r2SCAN+rVV10 with HSE06 band edges run on Bi (0001) deposited on Ga₂O₃ (100) (β-gallia type) finished: Schottky barrier Φn = 0.618 eV
r2SCAN+rVV10 with HSE06 band edges run on Fe2P-type Pd₂Si (11-21)/rhombohedral Ba₃W₂O₉ (11-20) interface (remark: this method failed a lab check: a barrier's change between two metals on one substrate) finished: Schottky barrier Φn = 1.99 eV, Schottky barrier Φp = 2.93 eV
r2SCAN+rVV10 with HSE06 band edges run on Cmcm Y3Ge4(001) on P63/mmc CaIn2P2(0001) (remark: this method failed a lab check: a barrier's change between two metals on one substrate) finished: Schottky barrier Φn = 0.824 eV, Schottky barrier Φp = 0.317 eV
r2SCAN+rVV10 with HSE06 band edges run on cubic YMg (100)/cubic BaO (100) interface, coincidence cell 2 (remark: this method failed a lab check: a barrier's change between two metals on one substrate) finished: Schottky barrier Φn = -0.0270 eV, Schottky barrier Φp = 3.25 eV
r2SCAN+rVV10 with HSE06 band edges run on Fm-3m Pt(111) on P42/mcm AgTaF6(102) (remark: this method failed a lab check: a barrier's change between two metals on one substrate) finished: Schottky barrier Φn = 3.90 eV, Schottky barrier Φp = 1.30 eV
r2SCAN+rVV10 with HSE06 band edges run on 1L GaTe/Sn (100) (remark: this method failed a lab check: a barrier's change between two contacts, against spectra) finished: Schottky barrier Φn = 0.643 eV, Schottky barrier Φp = 1.48 eV
r2SCAN+rVV10 with HSE06 band edges run on tetragonal Mo₂N (001)/triclinic Nb₂Se₉ (001) interface (remark: this method failed a lab check: a barrier's change between two metals on one substrate) finished: Schottky barrier Φn = 0.521 eV, Schottky barrier Φp = 0.967 eV
r2SCAN+rVV10 with HSE06 band edges run on body-centered cubic Ta (110)/cubic antiperovskite Ca₃PN (110) interface (remark: this method failed a lab check: a barrier's change between two metals on one substrate) finished: Schottky barrier Φn = 0.233 eV, Schottky barrier Φp = 1.39 eV
r2SCAN+rVV10 with HSE06 band edges run on cubic MgAg (100)/monoclinic La₂SiO₅ (100) interface (remark: this method failed a lab check: a barrier's change between two metals on one substrate) finished: Schottky barrier Φn = 1.43 eV, Schottky barrier Φp = 4.81 eV
r2SCAN with HSE06 band edges run on film of ErSi on AlAs (001) (remark: this method failed a lab check: a barrier's change between two contacts on one III–V crystal; this method failed a lab check: a barrier's change between two nitrides or other such compounds on Si or Ge; 4f levels left out) finished: Schottky barrier Φn = 0.0841 eV, Schottky barrier Φp = 1.91 eV
r2SCAN+rVV10 with HSE06 band edges run on Fm-3m NbN(100) on P2/c ScNbO4(010) (remark: this method failed a lab check: a barrier's change between two metals on one substrate) finished: Schottky barrier Φn = 0.447 eV, Schottky barrier Φp = 4.69 eV
r2SCAN+rVV10 with HSE06 band edges run on monoclinic MoO₂ (100)/ferroelectric orthorhombic HfO₂ (210) interface, coincidence cell 2 (remark: this method failed a lab check: a barrier's change between two metals on one substrate) finished: Schottky barrier Φn = 2.71 eV, Schottky barrier Φp = 3.33 eV
r2SCAN+rVV10 with HSE06 band edges run on Fm-3m Ag(111) on Pnma LaBO3(100), fit 2 (remark: this method failed a lab check: a barrier's change between two metals on one substrate) finished: Schottky barrier Φn = 3.17 eV, Schottky barrier Φp = 3.57 eV
r2SCAN+rVV10 with HSE06 band edges run on hexagonal NiSb (10-10)/cubic Cu₃NbSe₄ (100) interface (remark: this method failed a lab check: a barrier's change between two metals on one substrate) finished: Schottky barrier Φn = 1.27 eV, Schottky barrier Φp = 0.883 eV
r2SCAN+rVV10 with HSE06 band edges run on Pm-3m TiRu(100) on R3c Ag3AsS3(11-20) (remark: this method failed a lab check: a barrier's change between two metals on one substrate) finished: Schottky barrier Φn = 1.47 eV, Schottky barrier Φp = 0.309 eV
r2SCAN+rVV10 with HSE06 band edges run on face-centered cubic Al (111)/monoclinic ScAl₃N₄ (010) [wurtzite (11-20)] interface (remark: this method failed a lab check: a barrier's change between two metals on one substrate) finished: Schottky barrier Φn = 1.85 eV, Schottky barrier Φp = 3.19 eV
r2SCAN with HSE06 band edges run on film of PdSi on Cd₂SeTe (001) (remark: this method failed a lab check: a barrier's change between two contacts on one III–V crystal; this method failed a lab check: a barrier's change between two nitrides or other such compounds on Si or Ge) finished: Schottky barrier Φn = 0.0460 eV, Schottky barrier Φp = 1.05 eV
r2SCAN+rVV10 with HSE06 band edges run on orthorhombic Pd₂B (110)/monoclinic PrCuS₂ (001) interface (remark: this method failed a lab check: a barrier's change between two metals on one substrate; 4f levels left out) finished: Schottky barrier Φn = 0.911 eV, Schottky barrier Φp = 1.15 eV
r2SCAN with HSE06 band edges run on film of HfGe₂ on InAs (100) (remark: this method failed a lab check: a barrier's change between two contacts on one III–V crystal; this method failed a lab check: a barrier's change between two nitrides or other such compounds on Si or Ge) finished: Schottky barrier Φn = -0.323 eV, Schottky barrier Φp = 0.572 eV
r2SCAN+rVV10 with HSE06 band edges run on L12 TmIn₃ (110)/matlockite-type CaHBr (001) interface (remark: this method failed a lab check: a barrier's change between two metals on one substrate; 4f levels left out) finished: Schottky barrier Φn = 0.751 eV, Schottky barrier Φp = 4.40 eV
r2SCAN+rVV10 with HSE06 band edges run on bct In (110)/cubic SrS (100) interface (remark: this method failed a lab check: a barrier's change between two metals on one substrate) finished: Schottky barrier Φn = 1.25 eV, Schottky barrier Φp = 2.17 eV
r2SCAN+rVV10 with HSE06 band edges run on cubic NiAl (110)/cubic MnO (100) interface (remark: this method failed a lab check: a barrier's change between two metals on one substrate) finished: Schottky barrier Φn = 1.37 eV, Schottky barrier Φp = 1.64 eV
r2SCAN+rVV10 with HSE06 band edges run on hexagonal Hf₅Ge₃ (10-10)/tetragonal SrTiN₂ (001) interface (remark: this method failed a lab check: a barrier's change between two metals on one substrate) finished: Schottky barrier Φn = -0.107 eV, Schottky barrier Φp = 2.02 eV
r2SCAN+rVV10 with HSE06 band edges run on hexagonal close-packed Lu (10-10)/orthorhombic GeAsSe (001) interface (remark: this method failed a lab check: a barrier's change between two metals on one substrate) finished: Schottky barrier Φn = 1.31 eV, Schottky barrier Φp = 0.967 eV